{"compound": "MgO", "space_group": "Fm-3m", "system": "F on O's site next to N on O's site, charge 0", "method": "r2SCAN", "average Bader charge of 2 Mg atoms 1.5 Å from the defect center [e]": 1.65, "average Bader charge of 4 Mg atoms 2.6 Å from the defect center [e]": 1.67, "average Bader charge of 2 Mg atoms 3.3 Å from the defect center [e]": 1.66, "average Bader charge of 2 Mg atoms 3.4 Å from the defect center [e]": 1.67, "average Bader charge of 3 O atoms 3.9 Å from the defect center [e]": -1.67, "Bader effective charge of an individual O atom at a distance of 4.4 Å from the defect center [e]": -1.67}
{"compound": "HfN", "space_group": "#225", "system": "Mg on Hf's site at the coherent twin boundary through the cations on (111)", "method": "r2SCAN", "Bader charge on Mg at the site closest to the fault plane [e]": 1.72, "d_min(Mg–X) at the site nearest the fault plane, X = any neighboring atom [angstrom]": 2.322, "Bader charge on Mg in the bulk-like region far from the fault [e]": 1.73, "d_NN(Mg) far from the fault [angstrom]": 2.235, "defect relaxation volume away from the fault, in the bulk-like region [Å³]": -2.3}
{"compound": "one excess Mg atom in amorphous carbon hydrogenated to 36 at.% H", "system": "in the 0 charge state, mean over the most stable site of each cell", "method": "r2SCAN", "remark": "the glass is a bond-switching model", "QTAIM charge of Mg [e]": 1.64, "total spin magnetic moment [μ_B]": 0.0}
{"compound": "zinc-blende GaAs", "space_group": "F-43m", "system": "Mg on Ga's site next to interstitial H, charge 0, atom: Mg with 1 H at 1.93 Å and 3 As at 2.48 to 2.51 Å, part of the defect", "method": "r2SCAN", "Mg Bader charge q (ground state) [e]": 1.52}
{"compound": "hydroxylated monoclinic (-111) HfO₂ with surface densities of 2.3 × 10¹⁴ cm⁻² terminal OH, 2.3 × 10¹⁴ cm⁻² bridging OH and 2.3 × 10¹⁴ cm⁻² H₂O", "system": "Mg atom (in C5H5Mg; bonded to 5 C, and to 3 O of the surface) of the adsorbed product of the step O-H* + MgCp2 → O-Mg(C5H5)* + CpH, adsorbed at an areal density of 0.76/nm²", "method": "r²SCAN on r²SCAN+rVV10 geometries", "remark": "the product may have lower forms", "ground-state QTAIM charge of Mg [e]": 1.68, "final-state Bader charge of Mg, including the core-hole charge [e]": 2.25, "Bader electron gain ΔN of the adsorbate in response to core ionization (overestimates the transferred charge)": 0.24}
{"compound": "C-type Sc₂O₃", "system": "Mg_Sc–F_O pair, charge 0, on the Sc site with 6 O at 2.12 Å, atom: Mg with 5 O at 2.04 to 2.11 Å and 1 F at 2.20 Å, part of the defect", "method": "r2SCAN", "Mg Bader charge q (ground state) [e]": 1.70}
{"compound": "Mg substituted at the Ti position in non-crystalline TiB₂", "system": "mean across local environments, one per site", "method": "r2SCAN", "remark": "a learned potential made the glass", "QTAIM charge of Mg [e]": 1.63, "atomic volume of Mg from Bader analysis [Å³]": 5.0, "magnetic moment per Mg atom [μ_B]": 0, "distance between Mg and the closest atom [angstrom]": 2.29}
{"compound": "zinc-blende BN", "system": "Vac_N–Mg_B pair, charge +2, atom: Mg with 3 N at 1.90 Å, part of the defect", "method": "r2SCAN", "Mg Bader charge q (ground state) [e]": 1.60}